Calculated properties

Task: estimate the r2SCAN+rVV10 with HSE06 band edges result for the Ta2O5(100)/BiAlO3(11-20) heterojunction (remark: this method missed its lab check).
Answer: ΔEc (Ta2O5 relative to BiAlO3) 0.58 eV